Simulation summary

Crystal  Symmetry  Method  Result
Ca2Sn  P63/mmc  r2SCAN  interband part of Im ε(ω) at a photon energy of 0.5 eV 0.65; interband part of Im ε(ω) at a photon energy of 0.75 eV 1.5; interband part of Im ε(ω) at a photon energy of 1 eV 3.1; interband part of Im ε(ω) at a photon energy of 1.25 eV 7.0; interband part of Im ε(ω) at a photon energy of 1.5 eV 11; interband part of Im ε(ω) at a photon energy of 2 eV 27
Ni$_5$ZnTe  P4/mmm  r2SCAN  interband part of Im ε(ω) at a photon energy of 0.5 eV 96; interband part of Im ε(ω) at a photon energy of 0.75 eV 113; interband part of Im ε(ω) at a photon energy of 1 eV 85; interband part of Im ε(ω) at a photon energy of 1.25 eV 55; interband part of Im ε(ω) at a photon energy of 1.5 eV 33; interband part of Im ε(ω) at a photon energy of 2 eV 19
WPtCu  P4/nmm  r2SCAN  interband part of Im ε(ω) at a photon energy of 3 eV 18; interband part of Im ε(ω) at a photon energy of 5 eV 9.5
Ti$_3$MnCo$_2$  P4/mmm  r2SCAN  interband part of Im ε(ω) at a photon energy of 0.5 eV 26; interband part of Im ε(ω) at a photon energy of 0.75 eV 19; interband part of Im ε(ω) at a photon energy of 1 eV 16; interband part of Im ε(ω) at a photon energy of 1.25 eV 19; interband part of Im ε(ω) at a photon energy of 1.5 eV 23; interband part of Im ε(ω) at a photon energy of 2 eV 26
Ca$_2$Pt$_3$AgGe$_4$  P$\bar{4}$m2  r2SCAN  interband part of Im ε(ω) at a photon energy of 3 eV 5.6; interband part of Im ε(ω) at a photon energy of 5 eV 7.0
MoCo$_2$Ru  P4/mmm  r2SCAN  interband part of Im ε(ω) at a photon energy of 0.5 eV 51; interband part of Im ε(ω) at a photon energy of 0.75 eV 72; interband part of Im ε(ω) at a photon energy of 1 eV 69; interband part of Im ε(ω) at a photon energy of 1.25 eV 61; interband part of Im ε(ω) at a photon energy of 1.5 eV 54; interband part of Im ε(ω) at a photon energy of 2 eV 47
LaMg5In7  Imm2  r2SCAN  interband part of Im ε(ω) at a photon energy of 3 eV 11; interband part of Im ε(ω) at a photon energy of 5 eV 2.0
BaCuZnSi$_2$  I$\bar{4}$m2  r2SCAN  interband part of Im ε(ω) at a photon energy of 0.5 eV 30; interband part of Im ε(ω) at a photon energy of 0.75 eV 18; interband part of Im ε(ω) at a photon energy of 1 eV 7.7; interband part of Im ε(ω) at a photon energy of 1.25 eV 8.8; interband part of Im ε(ω) at a photon energy of 1.5 eV 13; interband part of Im ε(ω) at a photon energy of 2 eV 13
Eu$_2$Pt$_3$Si$_5$  Ibam  r2SCAN  interband part of Im ε(ω) at a photon energy of 3 eV 12; interband part of Im ε(ω) at a photon energy of 5 eV 9.0
SrCuSi$_2$  P2$_1$/m  r2SCAN  interband part of Im ε(ω) at a photon energy of 0.5 eV 31; interband part of Im ε(ω) at a photon energy of 0.75 eV 26; interband part of Im ε(ω) at a photon energy of 1 eV 25; interband part of Im ε(ω) at a photon energy of 1.25 eV 17; interband part of Im ε(ω) at a photon energy of 1.5 eV 17; interband part of Im ε(ω) at a photon energy of 2 eV 13
TaIr3In2  P4/mmm  r2SCAN  interband part of Im ε(ω) at a photon energy of 0.5 eV 26; interband part of Im ε(ω) at a photon energy of 0.75 eV 20; interband part of Im ε(ω) at a photon energy of 1 eV 22; interband part of Im ε(ω) at a photon energy of 1.25 eV 27; interband part of Im ε(ω) at a photon energy of 1.5 eV 25; interband part of Im ε(ω) at a photon energy of 2 eV 16
Ti2Pd2In  P42/mnm  r2SCAN  interband part of Im ε(ω) at a photon energy of 0.5 eV 51; interband part of Im ε(ω) at a photon energy of 0.75 eV 46; interband part of Im ε(ω) at a photon energy of 1 eV 40; interband part of Im ε(ω) at a photon energy of 1.25 eV 43; interband part of Im ε(ω) at a photon energy of 1.5 eV 40; interband part of Im ε(ω) at a photon energy of 2 eV 25